[r2SCAN+D3(BJ)] Ca2Ag2Te2ICl (space group C2/m): average nearest-neighbor distance around I (CN = 3) = 3.161 Å, average nearest-neighbor distance around Cl (CN = 3) = 2.789 Å